Calculated properties

Al0.8125Ga0.1875As0.875P0.125/In0.3125Al0.6875As0.3125P0.6875, pseudomorphic on GaAs(001) was studied in HSE06 + spin-orbit coupling, where its CBO (In0.3125Al0.6875As0.3125P0.6875 − Al0.8125Ga0.1875As0.875P0.125) equals -0.047 eV. Within HSE06 + spin-orbit coupling, In0.5Al0.5As0.1875P0.8125/In0.1875Al0.8125P0.875Sb0.125, pseudomorphic on GaAs(001) (remark: the electron barrier from the first layer into the second and hole barrier from the first layer into the second missed their lab checks) is found to have a CBO (In0.1875Al0.8125P0.875Sb0.125 − In0.5Al0.5As0.1875P0.8125) of -0.154 eV. Within HSE06 + spin-orbit coupling, In0.3125Al0.6875P0.5625Sb0.4375/In0.5Al0.4375Ga0.0625As on InP(001) (remark: the electron barrier from the first layer into the second and hole barrier from the first layer into the second missed their lab checks) is found to have a CBO (In0.5Al0.4375Ga0.0625As − In0.3125Al0.6875P0.5625Sb0.4375) of -0.479 eV. Within HSE06 + spin-orbit coupling, Ge/Si0.5625Ge0.3125Sn0.125, pseudomorphic on Ge(001) (remark: the electron barrier from the first layer into the second missed its lab check) is found to have a CBO (Si0.5625Ge0.3125Sn0.125 − Ge) of -0.162 eV. Within HSE06 + spin-orbit coupling, InAs0.6875Sb0.3125/In0.6875Al0.3125P0.4375Sb0.5625, pseudomorphic on GaSb(001) is found to have a CBO (In0.6875Al0.3125P0.4375Sb0.5625 − InAs0.6875Sb0.3125) of 0.699 eV, a VBO (InAs0.6875Sb0.3125 − In0.6875Al0.3125P0.4375Sb0.5625) of 0.111 eV and a calculated bandgap of InAs0.6875Sb0.3125 of 0.097 eV. Within HSE06 + spin-orbit coupling, Si0.90625Sn0.09375/Si0.59375Ge0.40625 on Si0.25Ge0.75(001) (remark: the electron barrier from the first layer into the second missed its lab check) is found to have a CBO (Si0.59375Ge0.40625 − Si0.90625Sn0.09375) of 0.124 eV, a VBO (Si0.90625Sn0.09375 − Si0.59375Ge0.40625) of -0.142 eV and a calculated bandgap of Si0.90625Sn0.09375 of 0.804 eV. Within HSE06 + spin-orbit coupling, In0.8125Ga0.1875As0.1875P0.6875Sb0.125/AlP0.4375Sb0.5625, pseudomorphic on InP(001) (remark: the electron barrier from the first layer into the second and hole barrier from the first layer into the second missed their lab checks) is found to have a CBO (AlP0.4375Sb0.5625 − In0.8125Ga0.1875As0.1875P0.6875Sb0.125) of 0.542 eV. Within HSE06 + spin-orbit coupling, In0.25Ga0.75P0.1875Sb0.8125/In0.9375Ga0.0625P0.3125Sb0.6875, pseudomorphic on Al0.9375Ga0.0625Sb(001) is found to have a CBO (In0.9375Ga0.0625P0.3125Sb0.6875 − In0.25Ga0.75P0.1875Sb0.8125) of -0.097 eV and a calculated bandgap of In0.9375Ga0.0625P0.3125Sb0.6875 of 0.257 eV. Within HSE06 + spin-orbit coupling, In0.4375Al0.4375Ga0.125P/GaAs, pseudomorphic on GaAs(001) is found to have a CBO (GaAs − In0.4375Al0.4375Ga0.125P) of -0.222 eV. In0.0625Ga0.9375N/In0.375Al0.625N, pseudomorphic on In0.375Al0.625N(0001) was studied in HSE06 + spin-orbit coupling (remark: the electron barrier from the first layer into the second missed its lab check), where its CBO (In0.375Al0.625N − In0.0625Ga0.9375N) equals -0.084 eV. In0.4375Al0.5625As0.375P0.625/Al0.6875Ga0.3125As, pseudomorphic on GaAs(110) was studied in HSE06 + spin-orbit coupling, where its CBO (Al0.6875Ga0.3125As − In0.4375Al0.5625As0.375P0.625) equals 0.123 eV. GaSb/AlAs0.125P0.25Sb0.625, pseudomorphic on GaSb(001) was studied in HSE06 + spin-orbit coupling (remark: the electron barrier from the first layer into the second and hole barrier from the first layer into the second missed their lab checks), where its CBO (AlAs0.125P0.25Sb0.625 − GaSb) equals 0.087 eV. Si0.59375Ge0.40625/Si0.875Sn0.125, pseudomorphic on Ge(001) was studied in HSE06 + spin-orbit coupling (remark: the electron barrier from the first layer into the second missed its lab check), where its CBO (Si0.875Sn0.125 − Si0.59375Ge0.40625) equals -0.040 eV, its VBO (Si0.59375Ge0.40625 − Si0.875Sn0.125) equals 0.142 eV and its calculated bandgap of Si0.875Sn0.125 equals 0.733 eV. In0.4375Al0.5625P/AlAs0.625P0.375, pseudomorphic on GaAs(001) was studied in HSE06 + spin-orbit coupling, where its CBO (AlAs0.625P0.375 − In0.4375Al0.5625P) equals -0.189 eV. Within HSE06 + spin-orbit coupling, AlAs0.375P0.1875Sb0.4375/AlAs0.5P0.5, pseudomorphic on AlAs(001) (remark: the electron barrier from the first layer into the second and hole barrier from the first layer into the second missed their lab checks) is found to have a CBO (AlAs0.5P0.5 − AlAs0.375P0.1875Sb0.4375) of -0.136 eV. Within HSE06 + spin-orbit coupling, In0.4375Al0.5625P/AlAs, pseudomorphic on GaAs(001) is found to have a CBO (AlAs − In0.4375Al0.5625P) of -0.023 eV. Within HSE06 + spin-orbit coupling, In0.4375Al0.5625P/AlAs0.9375Sb0.0625, pseudomorphic on GaAs(001) is found to have a CBO (AlAs0.9375Sb0.0625 − In0.4375Al0.5625P) of -0.048 eV and a calculated bandgap of In0.4375Al0.5625P of 2.257 eV. In0.4375Al0.5625As0.5625P0.4375/InP, pseudomorphic on GaP0.4375Sb0.5625(001) was studied in HSE06 + spin-orbit coupling, where its CBO (InP − In0.4375Al0.5625As0.5625P0.4375) equals -0.513 eV and its calculated bandgap of In0.4375Al0.5625As0.5625P0.4375 equals 1.961 eV. Within HSE06 + spin-orbit coupling, Si0.25Ge0.75/Ge0.875Sn0.125, pseudomorphic on Ge(001) (remark: the electron barrier from the first layer into the second missed its lab check) is found to have a CBO (Ge0.875Sn0.125 − Si0.25Ge0.75) of 0.028 eV and a calculated bandgap of Ge0.875Sn0.125 of 0.461 eV. In0.0625Ga0.9375P0.75Sb0.25/GaAs, pseudomorphic on GaAs(001) was studied in HSE06 + spin-orbit coupling (remark: the electron barrier from the first layer into the second and hole barrier from the first layer into the second missed their lab checks), where its CBO (GaAs − In0.0625Ga0.9375P0.75Sb0.25) equals -0.361 eV. In0.3125Al0.4375Ga0.25N/In0.1875Ga0.8125N, pseudomorphic on ZnO(0001) was studied in HSE06 + spin-orbit coupling (remark: the electron barrier from the first layer into the second missed its lab check), where its CBO (In0.1875Ga0.8125N − In0.3125Al0.4375Ga0.25N) equals -0.119 eV.